DFT results

Compound; Space group; Functional; Cell volume per atom [Å^3/atom]
lead strontium zirconium oxide (PbSrZr2O6); P4/mmm, tetragonal; SevenNet-l3i5 (machine-learned potential); 14.9